Calculated properties

crystal & symmetry & case & method & computed bandgap energy [eV] \\
\hline
Ba2ZnH6 & P-3m1, trigonal & - & HSE06 hybrid DFT & 2.49 \\
TlAlPAs & Cm, monoclinic & using the InAlPAs cell parameters & evGW@r²SCAN & 1.14 \\